Simulation summary

According to RPBE, zinc-blende GaN (remark: doubtful: it includes the strain energy of another functional's geometry) has an energy relative to the wurtzite structure of 5.94 meV/atom. According to DFT (PBE), Hf2S3O (space group No. 4) has a volume of 19.1 Å³ per atom. According to HSE03, a 2D sheet of Sn2ZnO3 (+4% biaxial strain in its plane) has a calculated smallest direct gap of 2.856 eV. According to GW (G0W0 from PBE), β-NaS (-0.5% biaxial strain in the (0001) plane) has a calculated smallest direct gap of 2.929 eV. According to DFT (PBEsol), SiGe5N8 (space group No. 6) (+1.6% biaxial strain in the (001) plane) has a calculated smallest direct gap of 2.361 eV. According to DFT (PBE), ZrMoN2 (space group No. 164) (+1% biaxial strain in the (11-20) plane) has a density of states within about 0.2 eV of the Fermi level of 0.319 states/eV per atom, an energy relative to the unstrained cell of 4.061 meV/atom and a mean in-plane stress, positive in tension of 5.951 GPa. At the DFT (PBEsol) level, GeSi3 (space group No. 31) shows a hole mass (harmonic mean over directions) of 0.186 m_e. According to HSE06@PBE, GeSi3O8 (space group No. 10) (+1% biaxial strain in the (001) plane) has a calculated band gap of 5.31 eV. According to DFT (PBE), SnSiGe2 (space group No. 166) has a calculated band gap of 0.00 eV. At the DFT (PBE) level, ScTaH2 (space group No. 47) shows an energy of formation of -0.28 eV per atom. According to DFT (PBEsol), AlGaHfMoO8 (space group No. 8) (-2.4% biaxial strain in the (010) plane) has an energy relative to the unstrained cell of 16.29 meV/atom and a mean in-plane stress, positive in tension of -8.906 GPa. According to LDA+U, MgHf2O5 (space group No. 63) (on the lattice of MgTi2O5) (remark: doubtful) has a hole mass (harmonic mean over directions) of 1.311 m_e.